According to MS2, As1 B1 Ge1 Si1 (No. 81) (2:2 superlattice) has a calculated band gap E_g of 0.32 eV.
At the r²SCAN level, marcasite-type RuN2 shows a calculated band gap E_g of 0.00 eV.
According to HLE17, an isolated sheet of Ge1 P1 (2L, θ = 180°, P atop Ge) has a calculated band gap E_g of 1.10 eV.
According to MS0, damiaoite (PtIn2) has a calculated band gap E_g of 0.00 eV.
According to HSE06, hexagonal WC has a calculated band gap E_g of 0.00 eV. In the lab, WC (P-6m2) shows a band gap of 0 eV (a metal, no gap).
According to r2SCAN+rVV10, Ca4 Cd1 Pb1 Sn1 (No. 166) (2:2 superlattice) has a calculated band gap E_g of 0.00 eV.
According to HSE06, C15 TaV2 has a calculated band gap E_g of 0.00 eV. Experiment gives TaV2 (Fd-3m) a band gap of 0 eV (C-15, a metal, no gap).
According to TM, Co2 La2 Ni1 Pt1 (No. 51) (1:1 superlattice) has a calculated band gap E_g of 0.00 eV.
At the LDA level, HfPdSi (Pnma) shows a calculated band gap E_g of 0.00 eV.
According to HSE06+D3(BJ), Se4 W1 Zr1 (No. 8) has a calculated band gap E_g of 0.00 eV.
At the HSEsol level, MnFeNi4Ga2 (P4/mmm) shows a calculated band gap E_g of 0.00 eV.
At the r²SCAN level, ErPS4 (I41/amd) shows a calculated band gap E_g of 0.00 eV.
According to HSEsol, MnCoGe (P63/mmc) has a calculated band gap E_g of 0.00 eV.
At the HSE06 level, Si2 Ta1 (No. 62) shows a calculated band gap E_g of 0.00 eV. In the lab, Si2 Ta1 (P6222) shows a band gap of 0 eV (a metal, no gap).
At the HSE06 level, Ir3 Ta1 (No. 194) shows a calculated band gap E_g of 0.00 eV.
At the LDA level, Ga1 Ru1 Sc1 (No. 74) shows a calculated band gap E_g of 0.00 eV.
At the HSE06 level, Be1 Cu2 S2 Se2 Si1 (No. 38) (3:3 superlattice) (remark: doubtful: the cells may differ in a second way, such as a distortion that only some of them made, so their differences needn't come from the stated change) shows a calculated band gap E_g of 0.57 eV.
At the HSE03 level, C1 Co1 Ir1 Mg1 Ru1 (No. 25) (2:2 superlattice) shows a calculated band gap E_g of 0.00 eV.
According to GGA-PBEsol, Sr2Y2O4IBr (P4mm) (1 + 1 superlattice) has a calculated band gap E_g of 2.43 eV.
At the GGA-PBEsol level, zircon-type ZrSiO4 shows a calculated band gap E_g of 4.69 eV. Experimentally, ZrSiO4 (I41/amd) has a band gap of 6.5 eV (body-centred tetragonal, approximate experimental value).
At the r²SCAN level, CsRb3Pt2Bi2Sb2 (Amm2) (1 + 1 superlattice) shows a calculated band gap E_g of 0.68 eV.
At the HSE06 level, S1 Se1 Y1 (No. 47) (1:1 superlattice) shows a calculated band gap E_g of 1.01 eV.
According to HSE06, Ca1 Cs1 Mg1 Rb1 Sb2 (No. 6) (2:2 superlattice) has a calculated band gap E_g of 1.74 eV.
According to HSE06+D3, Bi1 Ga1 S1 (No. 12) has a calculated band gap E_g of 0.74 eV.